DFT results

monoclinic LaScTa2O8 in Cm, biaxially strained by +1.5% in the (001) plane by DFT-PBEsol → longest distance from Ta to its first shell of neighbours 2.157 Å, strain normal to the (001) plane -0.783 %
Ta3VO8 in P2/m, +2% biaxial strain in the (001) plane by DFT-PBE → longest distance from Ta to its first shell of neighbours 2.150 Å, strain normal to the (001) plane -2.437 %
orthorhombic HfTaTi2Si4 in Pmmm, under an applied pressure of 6 GPa by DFT-PBEsol → longest distance from Ta to its first shell of neighbours 2.827 Å, change in volume -3.830 %
orthorhombic tantalum(V) oxide (Ta2O5) in Pmmn, biaxially strained by +3% in the (100) plane by DFT-PBEsol → longest distance from Ta to its first shell of neighbours 2.270 Å, strain normal to the (100) plane -2.258 %
TaNbN2 in Pmm2, +1% biaxial strain in the (001) plane by DFT-PBEsol → longest distance from Ta to its first shell of neighbours 2.228 Å, strain normal to the (001) plane -0.556 %
monoclinic neodymium orthotantalate (NdTaO4) in P2/c, biaxially strained by +1% in the (010) plane by DFT-PBEsol → longest distance from Ta to its first shell of neighbours 2.173 Å, strain normal to the (010) plane -0.987 %
TiTaNbRu3 in Pmm2, -1.5% biaxial strain in the (001) plane by DFT-PBEsol → longest distance from Ta to its first shell of neighbours 3.325 Å, strain normal to the (001) plane 1.849 %
orthorhombic TaNb2N3 in Immm by DFT (r2SCAN) → longest distance from Ta to its first shell of neighbours 2.200 Å